First-principles data

formula, functional, remark, rate per path of exchange with a surface atom (25 °C) [s⁻¹], rate per path of exchange with a surface atom (100 °C) [s⁻¹], rate per path of exchange with a surface atom (250 °C) [s⁻¹], rate per path of exchange with a surface atom (400 °C) [s⁻¹]
Nb adatom on Au(111), transition-state theory on r2SCAN+rVV10, "this method missed its lab check on barriers; the adatom is metastable, as it's lower once it enters or rearranges the surface; the prefactor is assumed, and may be tenfold off", 1.8e+08, 1.3e+09, 1.3e+10, 4.4e+10
single W adatom on Cu(100) with Ga in a quarter of its top layer, transition-state theory on PBEsol with r2SCAN+rVV10's prefactor, "not checked against measurements; the adatom is metastable, as it's lower once it enters or rearranges the surface; functionals disagree on its spin; the added element's arrangement is assumed; the prefactor is assumed, and may be tenfold off", 2.1e+07, 2.1e+08, 3.1e+09, 1.3e+10
Bi adatom on Mo(211), transition-state theory on RPBE with r2SCAN+rVV10's prefactor, "the same calculation in r2SCAN+rVV10 missed its lab check on barriers; the prefactor is assumed, and may be tenfold off", 5.9e-15, 1.1e-09, 0.0012, 2.7
Os adatom on Al(111), transition-state theory on PBEsol, "the same calculation in r2SCAN+rVV10 missed its lab check on barriers; it's partly embedded in the top layer; the prefactor is assumed, and may be tenfold off; only a scale, as the barrier is under 3 kT", 1.7e+12, 2.8e+12, 5.2e+12, 7.9e+12